Crystal & Symmetry & Case & Method & Result \\
\hline
YFeSi(100) & P4/nmm, tetragonal & 10.0 Å film & PBEsol & mean distance to the closest neighbouring atom 2.439 Å; separation of the film's two opposite outermost atomic planes 8.032 Å; min. internuclear distance 2.280 Å \\
MnBiO4(010) & Cmmm, orthorhombic & 10.1 Å film & r2SCAN & mean distance to the closest neighbouring atom 1.949 Å; separation of the film's two opposite outermost atomic planes 8.655 Å; min. internuclear distance 1.846 Å \\
Sr2CaMg3(110) & P4/mmm, tetragonal & 5.7 Å film & r2SCAN & mean distance to the closest neighbouring atom 3.371 Å; separation of the film's two opposite outermost atomic planes 4.078 Å; min. internuclear distance 3.260 Å \\
ScNiSn(110) & F-43m, cubic & 10.8 Å film & r2SCAN & mean distance to the closest neighbouring atom 2.560 Å; separation of the film's two opposite outermost atomic planes 8.638 Å; min. internuclear distance 2.504 Å \\
Y4C2Te & - & (11-20) film, about 7 Å thick (on the ordered crystal's own axes), with Se for the outermost Te & PBEsol & mean distance to the closest neighbouring atom 2.384 Å; z_max − z_min of the atomic positions 6.037 Å; minimum distance d_min from a substitution site to any atom in the rest of the slab 2.952 Å \\
LaPdGeN(100) & P4/nmm, tetragonal & 5.9 Å film & r2SCAN & mean distance to the closest neighbouring atom 2.128 Å; separation of the film's two opposite outermost atomic planes 4.440 Å; min. internuclear distance 1.865 Å \\
MnGe4Se5 & - & (100)-oriented film, about 9 Å thick, with Pb for the outermost Ge & PBEsol & mean distance to the closest neighbouring atom 2.603 Å; z_max − z_min of the atomic positions 8.423 Å; minimum distance d_min from a substitution site to any atom in the rest of the slab 2.788 Å \\
TiVSi4 & C2/m & (001) surface, 21.2 Å film & r2SCAN & mean distance to the closest neighbouring atom 2.450 Å; separation of the film's two opposite outermost atomic planes 19.63 Å; min. internuclear distance 2.347 Å \\
Hf6CuTe2 & P-62m & (10-10) surface, 19.5 Å film & r2SCAN & mean distance to the closest neighbouring atom 2.790 Å; separation of the film's two opposite outermost atomic planes 17.76 Å; min. internuclear distance 2.589 Å \\
Mg2CuAl(110) & P4mm, tetragonal & 6.4 Å film & r2SCAN & mean distance to the closest neighbouring atom 2.643 Å; separation of the film's two opposite outermost atomic planes 4.652 Å; min. internuclear distance 2.421 Å \\
Sc2ZrO(11-20) & P63/mmc, hexagonal & 4.7 Å film & r2SCAN & mean distance to the closest neighbouring atom 2.318 Å; separation of the film's two opposite outermost atomic planes 3.161 Å; min. internuclear distance 2.037 Å \\
TiNbC(11-20) & R3m, rhombohedral & 4.6 Å film & r2SCAN & mean distance to the closest neighbouring atom 2.053 Å; separation of the film's two opposite outermost atomic planes 3.045 Å; min. internuclear distance 2.020 Å \\